At the r2SCAN meta-GGA level, orthorhombic NdCo2Al8 (Pbam, no. 55) shows an electrons per atom (filled shells, Nd 5d) of 2.5, a band centre from the Fermi level (filled shells, Nd 5d) of -2.93 eV, an electrons per atom (filled shells, Co 3d) of 8.1, a band centre from the Fermi level (filled shells, Co 3d) of -2.18 eV, an electrons per atom (filled shells, Al 3p) of 2.2 and a band centre from the Fermi level (filled shells, Al 3p) of -4.01 eV.

At the r2SCAN+rVV10 level, Cs2PdSb2 (Cmcm) shows a hole mass (along c) of 0.89 m_e, a hole mass (along a) of 1.5 m_e and a hole mass (along b) of 5.9 m_e.

According to r2SCAN meta-GGA, cubic La6Pt13In4 (Im-3m, no. 229) has an interband ε2 (0.5 eV) of 50, an interband ε2 (0.75 eV) of 43, an interband ε2 (1 eV) of 52, an interband ε2 (1.25 eV) of 34, an interband ε2 (1.5 eV) of 22 and an interband ε2 (2 eV) of 17.

According to r2SCAN meta-GGA, rhombohedral Gd2(SO4)3 (R-3c, no. 167) has an electron density of states mass of 39 m_e, an effective density of conduction states at 300 K of 6.2e+21 per cm³, a distance to the next conduction band of its spin of 0.00 eV, a distance to the conduction bottom of the other spin of 1.53 eV, a hole mass of 14 m_e and a hole density of states mass of 13 m_e.

According to r2SCAN meta-GGA, tetragonal Ba4PdGa4 (P42/nmc, no. 137) has an energy of formation of -0.5 eV per atom.

According to r2SCAN+U, cubic Cu6CrO8 (Pm-3, no. 200) has an elastic constant (C11) of 339 GPa, an elastic constant (C12) of 85.4 GPa and an elastic constant (C44) of 17.0 GPa.

At the r2SCAN meta-GGA level, monoclinic BiScO3 (P21/c, no. 14) shows a field gradient Vzz (Bi) of -37.6 ×10²¹ V/m², a field gradient's asymmetry (Bi) of 0.90, a quadrupole coupling size (Bi) of 384 MHz, a highest NQR line (Bi) of 59.6 MHz, a field gradient Vzz (Sc) of -2.75 ×10²¹ V/m² and a field gradient's asymmetry (Sc) of 0.58.

According to r2SCAN+rVV10, orthorhombic TaSe5 (Cmcm, no. 63) has a reflectance (450 nm) of 31 %, a reflectance (550 nm) of 36 %, a reflectance (633 nm) of 43 % and a reflectance (650 nm) of 44 %.

At the r2SCAN meta-GGA level, tetragonal ScTaGe (P4/nmm, no. 129) shows a field gradient Vzz (Sc) of -2.82 ×10²¹ V/m², a field gradient's asymmetry (Sc) of 0.00, a quadrupole coupling size (Sc) of 15.0 MHz, a highest NQR line (Sc) of 3.22 MHz, a field gradient Vzz (Ta) of 7.82 ×10²¹ V/m² and a field gradient's asymmetry (Ta) of 0.00.

At the r2SCAN+rVV10 level, rhombohedral Cs2Rb3CuSb2 (R-3m, no. 166) shows a mean electron mass of 0.24 electron masses.

According to HSE06 hybrid DFT, Ca3Y2UN6 (C2/m) has a calculated band gap of 2.8 eV.

At the r2SCAN meta-GGA level, VCrPd (P4/nmm) shows an interband ε2 (0.5 eV) of 94, an interband ε2 (0.75 eV) of 58, an interband ε2 (1 eV) of 45, an interband ε2 (1.25 eV) of 41, an interband ε2 (1.5 eV) of 39 and an interband ε2 (2 eV) of 29.